Calculated properties

r²SCAN predicts that L21 Fe2GeTi has a polycrystalline shear modulus in the Voigt-Reuss-Hill approximation of 148.4 GPa, an E_VRH of 367.4 GPa, an elastic stiffness coefficient c11 of 428.1 GPa, an elastic stiffness coefficient c12 of 136.0 GPa and an elastic stiffness coefficient c44 of 150.1 GPa.
GGA-PBEsol predicts that Fe2Ni7 (No. 189) has a density of states N(E) averaged over approximately EF ± 0.2 eV of 0.922 states/eV per atom, a spin polarisation of the electronic states near the Fermi level of -60.17 % and a max. atomic spin moment ms of 2.627 μ_B.
r²SCAN predicts that Ag5Al4 (No. 71) (+1.2% (010) biaxial strain) has a unit cell dimension a of 3.926 Å, a cell length b of 8.558 Å, a lattice parameter c of 8.833 Å, a ρ of 7.242 g cm⁻³, a mean nearest-neighbor separation of 2.802 Å and a minimum distance from Al to its nearest neighbors of 2.801 Å.
GGA-PBEsol predicts that Ga3LaMg4 (No. 123) (remark: without LO-TO splitting) has a maximum zone-center phonon frequency (no LO-TO splitting) of 276 cm^-1.
MACE-MPA-0 (machine-learned potential) predicts that La3Zn2Sn2 (Immm) has a polycrystalline shear modulus in the Voigt-Reuss-Hill approximation of 24.14 GPa, an E_VRH of 62.56 GPa, a Voigt-Reuss-Hill Poisson ratio ν_VRH of 0.296, an aggregate compressional wave velocity VP of 3.590 km/s, a speed of sound (shear waves, polycrystal) of 1.934 km/s and a θD from elastic constants of 209.6 K.
HISS predicts that MgNi2Te3 (No. 182) (+1.6% (0001) biaxial strain) has a density of states N(E) averaged over approximately EF ± 0.4 eV of 0.387 states/eV per atom, an energy difference ΔE with respect to the unstrained lattice of 3.786 meV per atom and an avg. in-plane stress (+ = tension) of 1.901 GPa.
GGA-PBEsol predicts that PSb3Ti (No. 6) (+1% uniaxial strain parallel to [010]) has a density of states N(E) averaged over approximately EF ± 0.2 eV of 0.676 states/eV per atom, an energy difference ΔE with respect to the unstrained lattice of 0.844 meV per atom and an applied uniaxial stress (σ > 0 for tension) of 0.992 GPa.
HSE gives Al4BaSe4SrTe4 (No. 21) a computed band gap of 2.90 eV.
GGA-PBEsol predicts that ordered Hf0.8Zr0.2Mn (No. 123) (remark: doubtful: the cell isn't fully relaxed) has a density of states N(E) averaged over approximately EF ± 0.2 eV of 1.231 states/eV per atom, a spin polarisation of the electronic states near the Fermi level of -12.02 % and a max. atomic spin moment ms of 0.809 μ_B.
GGA-PBEsol gives PtCoAl (P-62m) a bulk modulus of 189 GPa.
HSE predicts that CaCoGe2Ni (No. 119) has a magnetic moment per atom of 0.28 μB/atom.
GGA-PBEsol predicts that Co2Fe2Pd3 (No. 160) (+2.4% (0001) biaxial strain) has a magnetic moment per atom of 1.45 μB/atom.
rVV10 gives C4F6 (R-3m) (at 4.5 GPa) a computed direct gap Eg,dir of 5.643 eV.
MACE-MPA-0 (machine-learned potential) gives TaNbFe4 (P-3m1) a frequency of the lowest Γ-point optical mode (negative values denote imaginary frequencies) of 71.32 cm^-1.
r2SCAN+rVV10 gives LuCr2AlO6 (R3) a magnetic moment per atom of 0.60 μB/atom.
GGA-PBEsol gives Ga3SnSr2Zn4 (No. 115) (ε_biax = +2.4% in the (110) plane, all other strains zero) a density of states N(E) averaged over approximately EF ± 0.2 eV of 0.359 states/eV per atom, an energy difference ΔE with respect to the unstrained lattice of 9.268 meV per atom and an avg. in-plane stress (+ = tension) of 2.926 GPa.